## GeP, sheet, +1.5% biaxial strain in its plane
LDA results
remark: without LO-TO splitting
top zone-centre optical mode: 370 cm-1

## HfZrTi2O8 (Pmm2)
PBEsol results
formation energy from the elements: -3.22 eV/atom

## trigonal CoBr2 (P-3m1)
rev-vdW-DF2 results
GH: 10.71 GPa
modulus of elasticity (Hill average): 27.89 GPa
elastic stiffness constant C11: 54.78 GPa
elastic stiffness constant C12: 25.17 GPa
elastic stiffness constant C13: 9.92 GPa
elastic stiffness constant C33: 28.74 GPa

## ζ-Fe2N-type W2C
r2SCAN results
lowest zone-center optical phonon frequency (negative if imaginary): 98.08 cm-1

## rhombohedral PbSnTe2 (R-3m)
PBE0 results
theoretical minimum direct energy gap: 1.303 eV

## monoclinic MnVNP (Cc), (001) in-plane biaxial strain of +1.6%
LDA results
remark: doubtful: the average over energy may be far from the value at the Fermi level itself, and can even change the other way
near-Fermi-level density of states (DOS, window half-width ≈ 0.4 eV): 0.779 states/eV per atom

## orthorhombic ScB3N4 (Pmm2)
rev-vdW-DF2 results
ρ_calc: 2.609 g/cm³
avg. NN distance rNN: 1.523 Å
lattice constant a: 2.663 Å
unit cell dimension b: 6.241 Å
lattice constant c: 5.110 Å
mean distance between the scandium site and the 3 closest atoms: 1.850 Å

## WTiO4 (Cmmm), +4.5% uniaxial strain along [100]
r2SCAN results
near-Fermi-level density of states (DOS, window half-width ≈ 0.2 eV): 0.652 states/eV per atom

## trigonal Cu5FeSe6 (P3m1)
PBEsol results
mean atomic volume: 18.7 A^3/atom

## monoclinic NiAu (C2/m), (100) in-plane biaxial strain of -1%
PBEsol results
mean atomic volume: 13.5 A^3/atom

## fluorite-type Al2Cu (Fm-3m), +1.5% biaxial strain in the (001) plane
SCAN results
theoretical energy band gap: 0.00 eV
experiment: unstrained Al2Cu (Al2Cu type, I4/mcm): band gap 0 eV (a metal, no gap)

## NiSi2 (Fm-3m), -3% uniaxial strain along [110], other dimensions held
GFN1-xTB (tight binding) results
remark: without LO-TO splitting
top zone-centre optical mode: 234 cm-1

## Ba6V5PtO18 (P1)
PBE+U results
maximum site-projected spin moment: 1.810 μB

## Li4AlGa3O8 (P1), +2.4% biaxial strain in the (001) plane, other dimensions held
SCAN results
theoretical minimum direct energy gap: 4.132 eV

## monoclinic Pt2CoNi2Al5 (C2/m), ε_[010] = -1.6%, uniaxial
PBEsol results
distance from aluminum to the furthest atom in its first coordination sphere: 3.168 Å
mean ε_trans: 0.659 %

## hexagonal NbWS4 (P-6m2)
PBE results
near-Fermi-level density of states (DOS, window half-width ≈ 0.2 eV): 0.430 states/eV per atom

## triclinic NaCrAsO4 (P-1)
PBE+U results
lattice constant a: 4.874 Å
unit cell dimension b: 5.389 Å
lattice constant c: 9.152 Å

## ZrSn2S6, two-dimensional structure, under an in-plane biaxial strain of -0.5%
PET-MAD-S 1.6+D3(BJ) (machine-learned potential) results
strain energy per atom: 0.555 meV per atom
mean in-plane 2D stress (positive = tensile): -0.461 N/m

## monoclinic ordered Mg0.5Zn0.5Cl2 (P2/m)
rVV10 results
formation energy from the elements: -1.69 eV/atom

## WZ GaAs, (0001) in-plane biaxial strain of +1.5%
PBEsol results
perpendicular strain ε⊥ along the (0001) normal: -0.601 %

## tetragonal RhNiAl2 (P4/mmm), (001) in-plane biaxial strain of -3.6%
RPBE results
mean atomic volume: 13.0 A^3/atom

## Cu2InAlO4 (C2/m)
AM05+U results
theoretical minimum direct energy gap: 1.834 eV

## monoclinic VTiTe4 (P2/m)
vdW-DF-cx results
near-Fermi-level density of states (DOS, window half-width ≈ 0.2 eV): 0.628 states/eV per atom
spin polarization ratio near the Fermi energy: 55.95 %
maximum site-projected spin moment: 1.392 μB

## In2AlAs2Sb (P3m1)
LAK results
theoretical minimum direct energy gap: 0.212 eV